hybrid DFT (HSE06) predicts that interstitial H next to interstitial O in alpha-Al2O3 (space group R-3c) (charge 0, spin 1/2, about C1 symmetry, nucleus: Al with 6 O at 1.80 to 2.24 Å, 1.8 Å from the atom with the most spin) (remark: this charge is never the stable one; the isotropic part lacks core polarization) has a principal ²⁷Al hyperfine value (smallest in size) of -12.5 MHz, a principal ²⁷Al hyperfine value (middle in size) of -16.1 MHz and a principal ²⁷Al hyperfine value (largest in size) of -16.3 MHz. hybrid DFT (HSE06) predicts that P on Al's site in wurtzite AlN (space group P63mc) (charge +1, spin 1/2, about Cs symmetry, nucleus: Al with 4 N at 1.87 to 1.98 Å, 2.86 Å from the atom with the most spin, mean of 2 alike) (remark: this charge is never the stable one; the isotropic part lacks core polarization) has a principal ²⁷Al hyperfine value (smallest in size) of -3.45 MHz, a principal ²⁷Al hyperfine value (middle in size) of -11.7 MHz and a principal ²⁷Al hyperfine value (largest in size) of -11.8 MHz.